* silver at the coincidence-lattice interface of molybdenum (110) with the nitrogen-terminated (111) face of TiN, one solute atom per 0.98 nm², matched at 14:13 surface cells, rotated by 0.8°, TiN strained by 0.2% and -2.7%: RPBE (remark: the same calculation in r2SCAN missed its lab check; an idealized interface, with no sites tried inside the TiN; the fracture surfaces are metastable) Δ(2γ_int) per solute atom in the Rice-Wang model, solute on the TiN fracture surface (negative = embrittling) -1.24 eV
* Mn on the Al site at the coincidence interface between RhAl(110) and O-terminated α-quartz SiO₂(0001), one solute atom per 1.25 nm², matched at 10:6 surface cells, rotated by 0°, SiO2 strained by 0.9% and -1.1%: RPBE (remark: the same calculation in r2SCAN missed its lab check; an idealized interface, with no sites tried inside the SiO2; the partner has distorted; the conductor would break within itself first; the fracture surfaces are metastable; the bare oxygen-rich face may have a lower form) Δ(2γ_int) per solute atom in the Rice-Wang model, solute on the RhAl fracture surface (negative = embrittling) -0.81 eV